First-principles data

LiMg2OsH7 [No. 194] was studied in r²SCAN, where its per-atom electron population of the occupied Os(5d) states equals 7.7, its DOS-weighted average of E − E_VBM over occupied Os 5d states equals -1.40 eV, its per-atom electron population of the occupied H(1s) states equals 1.4 and its DOS-weighted average of E − E_VBM over occupied H 1s states equals -3.18 eV.

C10H13NO3 [No. 2] was studied in r2SCAN+rVV10, where its per-atom electron population of the occupied N(2p) states equals 2.6 and its DOS-weighted average of E − E_VBM over occupied N 2p states equals -7.10 eV.

Within r2SCAN+rVV10, CrTi4Te8 [No. 12] is found to have a per-atom electron population of the occupied Cr(3d) states of 4.9, a Cr 3d-band center vs. EF (occupied states) of -2.29 eV, a per-atom electron population of the occupied Ti(3d) states of 2.8, a Ti 3d-band center vs. EF (occupied states) of -2.22 eV, a per-atom electron population of the occupied Te(5s) states of 1.8 and a Te 5s-band center vs. EF (occupied states) of -11.46 eV.

Within r²SCAN, Ni2ZnGa2 [P4/mbm] is found to have a per-atom electron population of the occupied Ga(4p) states of 2.6 and a Ga 4p-band center vs. EF (occupied states) of -4.34 eV.

Within r2SCAN+rVV10, BaIr [No. 194] is found to have a per-atom electron population of the occupied Ba(5p) states of 6.0, a Ba 5p-band center vs. EF (occupied states) of -13.77 eV, a per-atom electron population of the occupied Ir(5d) states of 8.2 and an Ir 5d-band center vs. EF (occupied states) of -2.72 eV.

Within r²SCAN, CaMg6In4 [No. 187] is found to have a per-atom electron population of the occupied In(5s) states of 1.6, an In 5s-band center vs. EF (occupied states) of -5.70 eV, a per-atom electron population of the occupied In(5p) states of 3.4 and an In 5p-band center vs. EF (occupied states) of -2.17 eV.

Within r²SCAN, MgFeRh4Zn2 [No. 123] is found to have a per-atom electron population of the occupied Fe(3d) states of 6.4, a Fe 3d-band center vs. EF (occupied states) of -3.72 eV, a per-atom electron population of the occupied Rh(4d) states of 8.7, a Rh 4d-band center vs. EF (occupied states) of -2.21 eV, a per-atom electron population of the occupied Zn(3d) states of 10 and a Zn 3d-band center vs. EF (occupied states) of -6.78 eV.

Within r²SCAN, Sr2AgAu3Sn4 [P-4m2] is found to have a per-atom electron population of the occupied Ag(4d) states of 9.8, an Ag 4d-band center vs. EF (occupied states) of -5.10 eV, a per-atom electron population of the occupied Au(5d) states of 9.7, an Au 5d-band center vs. EF (occupied states) of -4.99 eV, a per-atom electron population of the occupied Sn(5s) states of 1.6 and a Sn 5s-band center vs. EF (occupied states) of -7.36 eV.

Within r²SCAN, Ti2MoGe2 [No. 127] is found to have a per-atom electron population of the occupied Ge(4p) states of 3.0 and a Ge 4p-band center vs. EF (occupied states) of -3.79 eV.

Y5Ga2Al [I4/mcm] was studied in r²SCAN, where its per-atom electron population of the occupied Al(3p) states equals 2.7 and its Al 3p-band center vs. EF (occupied states) equals -1.41 eV.

Ca3Mg3In2Ga [No. 189] was studied in r²SCAN, where its per-atom electron population of the occupied Ga(4p) states equals 3.8 and its Ga 4p-band center vs. EF (occupied states) equals -1.63 eV.

Sc3Pd2Si3 [No. 63] was studied in r²SCAN, where its per-atom electron population of the occupied Sc(3d) states equals 1.8, its Sc 3d-band center vs. EF (occupied states) equals -2.13 eV, its per-atom electron population of the occupied Pd(4d) states equals 9.2, its Pd 4d-band center vs. EF (occupied states) equals -4.15 eV, its per-atom electron population of the occupied Si(3p) states equals 3.2 and its Si 3p-band center vs. EF (occupied states) equals -3.21 eV.

PtTlH4 [C2/c] was studied in r²SCAN, where its per-atom electron population of the occupied Pt(5d) states equals 8.8, its Pt 5d-band center vs. EF (occupied states) equals -4.59 eV, its per-atom electron population of the occupied Tl(6s) states equals 1.9, its Tl 6s-band center vs. EF (occupied states) equals -5.37 eV, its per-atom electron population of the occupied Tl(6p) states equals 0.9 and its Tl 6p-band center vs. EF (occupied states) equals -4.30 eV.

Within r²SCAN, La8CoRhPd2 [P2/m] is found to have a per-atom electron population of the occupied Rh(4d) states of 8.3, a Rh 4d-band center vs. EF (occupied states) of -2.89 eV, a per-atom electron population of the occupied Pd(4d) states of 9.1 and a Pd 4d-band center vs. EF (occupied states) of -3.75 eV.

Within r2SCAN+rVV10, CaPbBr4 [No. 12] is found to have a per-atom electron population of the occupied Pb(6s) states of 2.0, a DOS-weighted average of E − E_VBM over occupied Pb 6s states of -6.41 eV, a per-atom electron population of the occupied Pb(6p) states of 1.4, a per-atom electron population of the occupied Br(4p) states of 5.5 and a DOS-weighted average of E − E_VBM over occupied Br 4p states of -1.76 eV.

Sc2Pt2Ga3Si [No. 8] was studied in r²SCAN, where its per-atom electron population of the occupied Ga(4p) states equals 2.4, its Ga 4p-band center vs. EF (occupied states) equals -3.82 eV, its per-atom electron population of the occupied Si(3p) states equals 2.9 and its Si 3p-band center vs. EF (occupied states) equals -4.32 eV.

Cs2Li14Pb3O14 [No. 71] was studied in r²SCAN, where its per-atom electron population of the occupied O(2p) states equals 5.2 and its DOS-weighted average of E − E_VBM over occupied O 2p states equals -1.22 eV.

TiRuRhZn [No. 216] was studied in r²SCAN, where its per-atom electron population of the occupied Ti(3d) states equals 2.8, its Ti 3d-band center vs. EF (occupied states) equals -2.18 eV, its per-atom electron population of the occupied Ru(4d) states equals 7.6, its Ru 4d-band center vs. EF (occupied states) equals -1.88 eV, its per-atom electron population of the occupied Rh(4d) states equals 8.4 and its Rh 4d-band center vs. EF (occupied states) equals -2.58 eV.

YMnGe [P4/nmm] was studied in r²SCAN, where its per-atom electron population of the occupied Ge(4p) states equals 3.5 and its Ge 4p-band center vs. EF (occupied states) equals -2.84 eV.

Within r²SCAN, Ba2ErCu3O7 [Pmmm] is found to have a per-atom electron population of the occupied O(2p) states of 5.1 and an O 2p-band center vs. EF (occupied states) of -2.76 eV.

Ti2NbIn [No. 63] was studied in r²SCAN, where its per-atom electron population of the occupied In(5p) states equals 2.6 and its In 5p-band center vs. EF (occupied states) equals -2.31 eV.

Within r2SCAN+rVV10, Sr3BiAs [No. 14] is found to have a per-atom electron population of the occupied As(4p) states of 4.9 and a DOS-weighted average of E − E_VBM over occupied As 4p states of -1.12 eV.

Sr5As2OS [No. 123] was studied in r2SCAN+rVV10, where its per-atom electron population of the occupied S(3p) states equals 5.4 and its DOS-weighted average of E − E_VBM over occupied S 3p states equals -2.60 eV.

MgGeBr4 [No. 12] was studied in r2SCAN+rVV10, where its per-atom electron population of the occupied Ge(4s) states equals 2.0, its DOS-weighted average of E − E_VBM over occupied Ge 4s states equals -6.23 eV, its per-atom electron population of the occupied Ge(4p) states equals 1.6, its per-atom electron population of the occupied Br(4p) states equals 5.5 and its DOS-weighted average of E − E_VBM over occupied Br 4p states equals -2.64 eV.

Au2InSb [No. 6] was studied in r²SCAN, where its per-atom electron population of the occupied Sb(5s) states equals 1.8, its Sb 5s-band center vs. EF (occupied states) equals -9.20 eV, its per-atom electron population of the occupied Sb(5p) states equals 3.3 and its Sb 5p-band center vs. EF (occupied states) equals -3.63 eV.

LiBiPd2O4 [No. 129] was studied in r²SCAN, where its per-atom electron population of the occupied Bi(6s) states equals 1.7, its DOS-weighted average of E − E_VBM over occupied Bi 6s states equals -9.60 eV, its per-atom electron population of the occupied Bi(6p) states equals 1.6, its DOS-weighted average of E − E_VBM over occupied Bi 6p states equals -4.30 eV, its per-atom electron population of the occupied Pd(4d) states equals 8.5 and its DOS-weighted average of E − E_VBM over occupied Pd 4d states equals -2.73 eV.

NaEuSiO4 [No. 62] was studied in r²SCAN, where its per-atom electron population of the occupied Eu(5d) states equals 1.1, its DOS-weighted average of E − E_VBM over occupied Eu 5d states equals -3.07 eV, its per-atom electron population of the occupied Eu(4f) states equals 6.2, its DOS-weighted average of E − E_VBM over occupied Eu 4f states equals -0.95 eV, its per-atom electron population of the occupied Si(3p) states equals 0.9 and its DOS-weighted average of E − E_VBM over occupied Si 3p states equals -4.03 eV.

La3FeO6 [No. 36] was studied in r2SCAN+U, where its per-atom electron population of the occupied La(5d) states equals 1.1, its DOS-weighted average of E − E_VBM over occupied La 5d states equals -2.22 eV, its per-atom electron population of the occupied La(4f) states equals 0.2, its DOS-weighted average of E − E_VBM over occupied La 4f states equals -1.33 eV, its per-atom electron population of the occupied Fe(3d) states equals 5.7 and its DOS-weighted average of E − E_VBM over occupied Fe 3d states equals -4.84 eV.

Within r²SCAN, Mg2PdGa [P21/m] is found to have a per-atom electron population of the occupied Pd(4d) states of 9.5, a Pd 4d-band center vs. EF (occupied states) of -3.51 eV, a per-atom electron population of the occupied Ga(4s) states of 1.5, a Ga 4s-band center vs. EF (occupied states) of -6.46 eV, a per-atom electron population of the occupied Ga(4p) states of 3.1 and a Ga 4p-band center vs. EF (occupied states) of -2.86 eV.

Ba2FePdO6 [No. 225] was studied in r2SCAN+U, where its per-atom electron population of the occupied O(2p) states equals 5.1 and its DOS-weighted average of E − E_VBM over occupied O 2p states equals -2.03 eV.

Within r2SCAN+rVV10, Bi2CdSe4 [No. 12] is found to have a per-atom electron population of the occupied Bi(6s) states of 2.0, a DOS-weighted average of E − E_VBM over occupied Bi 6s states of -10.24 eV, a per-atom electron population of the occupied Bi(6p) states of 2.3, a per-atom electron population of the occupied Cd(4d) states of 10, a DOS-weighted average of E − E_VBM over occupied Cd 4d states of -8.11 eV and a per-atom electron population of the occupied Se(4p) states of 4.7.

Within r²SCAN, Rb3Ta3O6(BO3)2 [No. 189] is found to have a per-atom electron population of the occupied O(2p) states of 5.0 and a DOS-weighted average of E − E_VBM over occupied O 2p states of -2.41 eV.